Simulation summary

When SnPbSi in P-3m1 is calculated with MACE-MPA-0 (machine-learned potential), the bulk elastic modulus is 41 GPa.
We ran r²SCAN on Pt3Cu2Ge in Cmmm and found that its bulk elastic modulus is 209 GPa.
When CaScCu₂Ge₂ in P3̄m1, No. 164 is calculated with PBEsol, the bulk elastic modulus is 79 GPa.
When Cu2Ga2Se3S in C2 is calculated with PBEsol, the bulk elastic modulus is 74 GPa.